{"formula": "orthorhombic La2NiSn4", "sg": "Amm2, orthorhombic", "case": "(010) surface, film 6.8 angstroms in thickness", "xc": "HSE06", "density of states within about 0.2 eV of the Fermi energy [states/eV per atom]": 0.560}
{"formula": "rhombohedral Ir3Sn4", "sg": "R-3m, rhombohedral", "case": "(10-11) surface, film 7.1 angstroms in thickness", "xc": "HISS", "remark": "doubtful", "density of states within about 0.2 eV of the Fermi energy [states/eV per atom]": 0.335}